rev-vdW-DF2 gives an ultrathin sheet of rhombohedral CaCl2 (#166) (1 layer thick) an electron affinity of 2.61 eV.

GGA-PBEsol gives a (11-20)-oriented surface of rhombohedral Hf4C3N (#166) (d_slab = 8.2 Å) (remark: doubtful: it includes the strain energy of another functional's geometry) a surface energy of 3.78 J/m².

GGA-PBEsol gives the point defect Se_Cl in rhombohedral Na2HCl (#166) (biaxially strained by -0.8% in the (0001) plane ({111} in cubic notation), substituted fraction 1/7) a lattice constant a of 3.692 Å, a lattice constant c of 18.70 Å, a mean distance from the doped site to its 6 nearest neighbours of 2.845 Å and a change in volume per atom of 1.675 %.

PET-OMat-S (machine-learned potential) gives a (110)-oriented surface of α-Ta (d_slab = 13.9 Å) a surface energy of 2.22 J/m². Experimentally, Ta (bcc, Im-3m) has a mean surface energy of 2.8 J/m².

GGA-PBE predicts that a sheet of CuAlSe2 (Amm2) (3 layers) (remark: doubtful) has a work function of 4.29 eV.

r2SCANh gives the point defect F_O (4-fold site) in rhombohedral Sc3PO7 (#160) (14.3% F substitution) a calculated widest gap near the Fermi level of 4.480 eV, a calculated gap between filled and empty levels of 0.997 eV, a net spin moment of the cell of 1 μB and a largest spin moment on one atom of 0.240 μB.

PET-OMat-S (machine-learned potential) gives the neutral point defect Gd_i in NaCl-type GdSb (Sb-rich case, periodic cell with 32 atoms) a formation energy of 5.02 eV.

PBE0 gives In substituting for Ag in Cs2AgBiF6 (Fm-3m) (1 in 4) a calculated widest gap near the Fermi level of 3.570 eV and a calculated gap between filled and empty levels of 3.570 eV.

PET-MAD-S 1.6 (machine-learned potential) predicts that hexagonal NbSe2 (#194) (remark: doubtful: it includes the strain energy of another functional's geometry) has a formation energy of -0.96 eV per atom.

GGA-PBE gives the neutral point defect H_i in marcasite-type OsP2 (#58) (calculated in a cell of 24 atoms) a largest shift of a host atom of 0.116 Å.

optB86b-vdW gives CSi3 (R3m) (remark: doubtful) a density of states within about 0.4 eV of the Fermi level of 0.206 states/eV per atom.

GGA-PBEsol predicts that In substituting for Ag in Ti2Ag (I4/mmm) (1 in 9) has a substitution energy of -0.26 eV.

GGA-PBEsol gives Ga substituting for Zn (site 5 of 6) in Zn3SeTe2 (Cm) (5.56% Ga) a calculated widest gap near the Fermi level of 0.744 eV and a calculated gap between filled and empty levels of 0.000 eV.

B3LYP gives monoclinic PbMg5TeSSe4 (#8) (remark: doubtful: it includes the strain energy of another functional's geometry) an energy of mixing from PbMg5S2Se4 and PbMg5Te2Se4 in the Cm structure of 14.98 meV/atom.

PET-OMat-S (machine-learned potential) gives the neutral point defect V_B (site 3 of 3) in hexagonal MoB2 (#194) (B-rich case, periodic cell with 48 atoms) a formation energy of 0.91 eV.

GGA-PBE gives IrNiSi2 (Pmn21) a volume of 13.5 Å³ per atom.

LDA gives the (100) surface of LiTaO3 (Cmcm) (13.2 Å film) an electron affinity of 4.44 eV.

GGA-PBEsol predicts that the neutral point defect V_Ca (next to 1 Ba, 9 Ca and 2 Sr) in tetragonal BaSrCa8 (#83) (supercell size: 30 atoms, reference: pure elements) has a formation energy of 1.08 eV.

GGA-PBE gives Si5C (C2/m) a lattice constant a of 18.79 Å, a lattice constant b of 3.597 Å and a lattice constant c of 6.401 Å.

GGA-PBEsol gives tetragonal CdHgSe2 (#115) a lattice constant a of 4.327 Å and a lattice constant c of 6.101 Å.

rev-vdW-DF2 predicts that an ultrathin sheet of orthorhombic SnMgO2 (#39) (3 monolayers) (remark: doubtful) has a hole mass (harmonic mean over directions) of 0.994 m_e.

GGA-PBEsol predicts that TiAl2 (Cmmm) has a formation energy of -0.44 eV per atom.

r2SCAN+rVV10 predicts that a (11-20)-oriented surface of trigonal TiMoC (#156) (d_slab = 7.5 Å) has a density of states within about 0.2 eV of the Fermi level of 0.724 states/eV per atom.

GGA-PBE gives triclinic Mg3ZnSi4N8 (#1) a mean distance from Mg to its 4 nearest neighbours of 2.100 Å.